Ge4Se3S (P-1), Gd on Ge's site, an ordered alloy, on the 2i site with 1 S + 2 Se neighbours at a mean 2.53 Å
functional: r2SCAN+rVV10
shortest Gd–S bond length, q = +1: 2.80 Å
off-center distance of the Gd dopant, charge state +1: 0.55 Å